DFT results

InGa3P4 (indium gallium phosphide) (Pm-3m, no. 221) was studied in r²SCAN (remark: doubtful: the cell and its end members may not have kept one structure), where its mixing energy relative to InP and GaP in the Fm-3m structure equals 43.26 meV per atom.